Co(tmeda)Cl$_{2}$* + H* -> Co(tmeda)Cl* + HCl* on the (0001) surface of cobalt, tmeda: tetramethylethylenediamine / RPBE//rev-vdW-DF2 (remark: this method puts whole depositions too far uphill; a bond is so stretched that an adsorbate may be little more than its pieces; a pose with a barely broken bond is lower) / reaction energy (each species adsorbed separately): 1.55 eV
reaction ScBr$_{2}$* + H* → ScBr* + HBr* on Sc/Si-terminated ScSi(010) (axes c < a < b) / optB88-vdW//rev-vdW-DF2 (remark: this method puts whole depositions too far uphill) / reaction energy (each species adsorbed separately): 3.42 eV
vitreous SnO$_{2}$, reaction Sn-O + NH3 → Sn-NH2 + H-O of one molecule with one Sn-O bond, at one 2.07 Å bond picked as typical, with the attacked Sn bonded to 5 O, and the leaving O to 3 Sn at angles of 113° and 128° to the bond / r2SCAN+rVV10 (remark: this method missed its lab check on reaction energies; a learned potential made the glass; other bonds change too; the search is unsure in glasses with a metal; the attacked bond doesn't fully break; includes a lasting rearrangement of the glass) / reaction energy (from the free gas and the empty glass, negative if favourable): 1.87 eV
(100) LiF, ligand transfer F* + Hacac → acac* + HF, which hands acac to a top Li atom (originally bonded to 5 F), 1.18 nm² cell / HSE06-D3(BJ)//r2SCAN+rVV10 (remark: not checked against measurements; other bonds change too) / reaction energy (from the separated reactants to the adsorbed products, before desorption): 1.04 eV
vitreous In$_{2}$O$_{3}$, reaction In-O + HBr → In-Br + H-O of one molecule with one In-O bond, at one 2.06 Å bond picked for a low transition state, with the attacked In bonded to 5 O, and the leaving O to 3 In at angles of 119° and 122° to the bond / r2SCAN on r2SCAN+rVV10 geometries (remark: the same calculation in r2SCAN+rVV10 missed its lab check on reaction energies; a learned potential made the glass; other bonds change too; the search is unsure in glasses with a metal; the molecule falls apart with no barrier; the attacked bond doesn't fully break; includes a lasting rearrangement of the glass) / reaction energy (from the free gas and the empty glass, negative if favourable): 0.71 eV
amorphous SiOCN network in which 11% of the atoms are hydrogen (simulation cell Si$_{40}$O$_{40}$N$_{18}$C$_{10}$H$_{14}$), reaction Si-O + HCl → Si-Cl + H-O of one molecule with one Si-O bond, at one 1.62 Å bond picked for a low transition state, with the attacked Si bonded to 3 O and 1 N, and the leaving O to 2 Si at an angle of 111° to the bond / r2SCAN on r2SCAN+rVV10 geometries (remark: the same calculation in r2SCAN+rVV10 missed its lab check on reaction energies; the glass is a bond-switching model; the attacked bond doesn't fully break) / reaction energy (from the free gas and the empty glass, negative if favourable): 0.43 eV
clean W(110), reaction CoCp2 → Co(C5H5)* + C5H5* (dissociative adsorption), 1.13 nm² cell / RPBE//r2SCAN+rVV10 (remark: not checked against measurements) / reaction energy (from the separated reactants to the product): -3.06 eV
F/Si(110) at a coverage of one F on every top-layer Si atom, etch step (*Si)(*SiF)2SiF + F2(g) → (*Si)(*SiF)SiF2 + *SiF2 (F2 breaking the Si-Si chain bond), 1.25 nm² cell / rev-vdW-DF2//r2SCAN+rVV10 (remark: not checked against measurements; the molecule's second half may instead land elsewhere or escape) / reaction energy (from the separated reactants to the product): -6.48 eV
α-cristobalite SiO$_{2}$(101) with single silanols (one OH per surface Si) at 4.9 per nm², reaction O-Mn(C5H5)* + H2O + H2O → O-Mn(OH)* + CpH + H2O (co-reactant's ligand exchange; following O-H* + MnCp2 → O-Mn(C5H5)* + CpH; the grafted Mn is bonded to one O and one OH of the surface), 1.63 nm² cell / HSE06-D3(BJ)//r2SCAN+rVV10 (remark: not checked against measurements; a second program differs on some of this step's energies; the reference surface isn't in its lowest form; the reference surface relaxed to a lower form) / reaction energy (from the separated reactants to the separated products): 0.20 eV / reaction energy (from the separated reactants to the adsorbed products, before desorption): -0.93 eV / desorption energy of both gaseous products: 1.13 eV
the reaction CH2N(CH2)CH2* → CH2NCH2* + CH2* on Al/Cu-terminated η2-CuAl(001) (axes b < c < a) / RPBE//rev-vdW-DF2 (remark: not checked against measurements) / reaction energy (each species adsorbed separately): -0.53 eV
SiH$_{2}$N(CH$_{3}$)$_{2}$(ads) → N(CH$_{3}$)$_{2}$(ads) + SiH$_{2}$(ads) on NiSi(010) (Ni–Si termination, axis order b < a < c) / RPBE//rev-vdW-DF2 (remark: not checked against measurements) / reaction energy (each species adsorbed separately): -0.11 eV
Ti(C$_{6}$H$_{6}$)$_{2}$* → Ti(C$_{6}$H$_{6}$)* + C$_{6}$H$_{6}$* on the Si/Ti-terminated C54-TiSi$_{2}$(131) surface, indexed with a < b < c / RPBE//rev-vdW-DF2 (remark: this method puts whole depositions too far uphill) / reaction energy (each species adsorbed separately): -1.34 eV